At the r2SCAN level, Ba<sub>2</sub>WO<sub>5</sub> (space group Cmc2<sub>1</sub>, orthorhombic) shows a heat of formation of -2.86 eV atom⁻¹.
According to r2SCAN+rVV10, FeSeS (space group P21/c) has a heat of formation of -0.44 eV atom⁻¹.
At the r2SCAN+rVV10 level, Dy<sub>3</sub>NiAl<sub>3</sub>Si<sub>2</sub> (space group P-62m, hexagonal) shows a heat of formation of -0.79 eV atom⁻¹.
According to r2SCAN+U, BaMo<sub>2</sub>O<sub>4</sub> (space group Pnma, orthorhombic) has a heat of formation of -2.26 eV atom⁻¹.
At the r2SCAN level, GeS2 (space group P-4m2) shows a heat of formation of -0.36 eV atom⁻¹. Experiment gives GeS2 (phase not stated) a formation enthalpy of -125.4 kJ/mol, or -0.4332 eV/atom (298 K).
At the HSE06 level, Mg<sub>2</sub>AsI<sub>6</sub>F (space group P-1, triclinic) shows a heat of formation of -1.11 eV atom⁻¹.
According to r2SCAN+rVV10, Ba<sub>2</sub>Ca<sub>2</sub>Sb<sub>2</sub>O (space group I4/mmm, tetragonal) has a heat of formation of -1.92 eV atom⁻¹.
At the r2SCAN+rVV10 level, BPH<sub>6</sub> (space group Pmn2<sub>1</sub>, orthorhombic) shows a heat of formation of -0.09 eV atom⁻¹.